orthorhombic KAs(001)/tetragonal BaTiO$_3$(100) interface | r2SCAN+rVV10 | work of separation: 0.765 J/m² | shortest distance across: 2.62 Å | interface dipole: -2.25 eV
tetragonal Ba$_2$ZrO$_4$(110)/trigonal SiO$_2$(10-10) interface | r2SCAN+rVV10 | shortest distance across: 1.62 Å
cubic ZnS(111)A/trigonal Er$_2$O$_2$Se(0001) interface | r2SCAN+rVV10 | work of separation: 1.26 J/m² | shortest distance across: 2.05 Å | interface dipole: 0.502 eV
I-42d CuInS2(103) on I-42m Cu2HgGeS4(103) | r2SCAN+rVV10 with HSE06 band edges | valence offset (film less substrate): -0.0468 eV | conduction offset (film less substrate): 0.0583 eV
cubic NaCl(110) covered by rhombohedral LiRhO$_2$(10-14) | r2SCAN+rVV10 with HSE06 band edges | valence offset (film less substrate): 2.52 eV | conduction offset (film less substrate): -0.786 eV
cubic Ag(111)/monoclinic In$_2$Ge$_2$O$_7$(010) interface | r2SCAN+rVV10 | shortest distance across: 2.30 Å | interface dipole: -0.589 eV
cubic NiSi$_2$(111)/cubic ZrC(100) interface | r2SCAN+rVV10 | work of separation: 2.46 J/m² | shortest distance across: 1.91 Å | contact potential: 0.555 eV
Ag on AlP(110) | r2SCAN with HSE06 band edges (remark: this method failed a lab check: a barrier's change between two contacts on one III–V crystal; this method failed a lab check: a barrier's change between two nitrides or other such compounds on Si or Ge) | electron barrier: 0.882 eV | hole barrier: 1.38 eV
orthorhombic YScO$_3$(110)/rhombohedral MgB$_9$N(0001) interface | r2SCAN+rVV10 | work of separation: 2.06 J/m² | shortest distance across: 1.42 Å | interface dipole: -1.63 eV
P6/mmm YSi2(10-11) on Cmc21 Ag5SbS4(010) | r2SCAN+rVV10 | shortest distance across: 2.15 Å | interface dipole: -1.05 eV
hexagonal NbAu$_2$(10-10)/tetragonal PtS(112) interface | r2SCAN+rVV10 with HSE06 band edges (remark: this method failed a lab check: a barrier's change between two metals on one substrate) | electron barrier: 0.651 eV | hole barrier: 0.916 eV
cubic K(111)/rhombohedral SbI$_3$(0001) interface | r2SCAN+rVV10 (remark: this method failed a lab check: work of separation) | work of separation: 1.47 J/m²
cubic Nb(100)/monoclinic Ag$_2$ZnSiS$_4$(010) interface | r2SCAN+rVV10 | shortest distance across: 2.39 Å | interface dipole: -0.954 eV
Cmc21 K2S3(100) on P21/c La2SiO5(10-1) | r2SCAN+rVV10 | work of separation: 0.708 J/m² | shortest distance across: 2.61 Å | interface dipole: 0.401 eV
rhombohedral LaAlO$_3$(10-14) covered by rhombohedral ZnPtF$_6$(01-12) | r2SCAN+rVV10 with HSE06 band edges | valence offset (film less substrate): -1.07 eV | conduction offset (film less substrate): -2.04 eV
P42/mnm FeGa3(001) on F-43m InAs(100) | r2SCAN+rVV10 | shortest distance across: 2.30 Å | interface dipole: -1.10 eV
orthorhombic WP$_2$(021)/orthorhombic PdS$_2$(001) interface | r2SCAN+rVV10 | shortest distance across: 2.78 Å | interface dipole: 0.585 eV
monoclinic Al$_2$O$_3$(100) covered by monoclinic CaAl$_4$O$_7$(100) | r2SCAN+rVV10 with HSE06 band edges | valence offset (film less substrate): -0.0228 eV | conduction offset (film less substrate): -0.781 eV
Ir(111) in contact with Na$_2$O(111) | r2SCAN+rVV10 | spacing: 2.92 Å
cubic TaIr$_3$(111)/cubic K$_2$Pt(111) interface | r2SCAN+rVV10 | shortest distance across: 2.58 Å | interface dipole: 4.13 eV
amorphous SiO2/HfO2 with an oxide layer of Rb | DFT-r2SCAN (remark: a learned potential made the glass) | added thickness: 2.87 Å | energy per cation from its crystalline oxide: -1.72 eV
cubic ZrRu(110)/tetragonal Zr$_3$GeO$_8$(101) interface, fit 2 | r2SCAN+rVV10 with HSE06 band edges (remark: this method failed a lab check: a barrier's change between two metals on one substrate) | electron barrier: 1.22 eV | hole barrier: 4.49 eV
P21/m PbTi3O7(001) on P-3m1 TiS2(0001) | r2SCAN+rVV10 with HSE06 band edges | valence offset (film less substrate): -0.777 eV | conduction offset (film less substrate): 1.90 eV
tetragonal Cu$_2$CdSnTe$_4$(101)/tetragonal Zr$_3$GeO$_8$(101) interface | r2SCAN+rVV10 | work of separation: 0.786 J/m² | shortest distance across: 2.18 Å | interface dipole: 1.42 eV
cubic NdHg(100)/cubic KF(100) interface | r2SCAN+rVV10 with HSE06 band edges (remark: this method failed a lab check: a barrier's change between two metals on one substrate; 4f levels left out) | electron barrier: 0.447 eV | hole barrier: 7.95 eV
cubic InP(100) covered by cubic LiZnP(110), fit 2 | r2SCAN+rVV10 with HSE06 band edges | valence offset (film less substrate): 0.112 eV | conduction offset (film less substrate): 0.582 eV
Pnma Co2Si(001) on Pna21 ZnCl2(110) | r2SCAN+rVV10 | shortest distance across: 2.21 Å | interface dipole: -1.04 eV
Ag$_3$O (P-31m) | DFT-r2SCAN | energy of formation: -0.1 eV/atom
monolayer MoSSe (S side down) on Ti2CCl2 | r2SCAN+rVV10 | unrelaxed work of separation: 0.308 J/m² | spacing: 3.16 Å | work function of the contact: 4.62 eV | change of vacuum level on adding the sheet: -0.579 eV
orthorhombic ZrTe$_5$(010)/cubic GaAs(111)B interface | r2SCAN+rVV10 | shortest distance across: 2.66 Å | interface dipole: -0.156 eV
cubic Cu(110)/cubic Rb$_2$TeCl$_6$(110) interface | r2SCAN+rVV10 with HSE06 band edges (remark: this method failed a lab check: a barrier's change between two metals on one substrate) | electron barrier: 0.0784 eV | hole barrier: 3.00 eV
Ca$_6$N$_3$ClF$_2$ (P-3m1) | DD-RSH-CAM | calculated band gap: 4.0 eV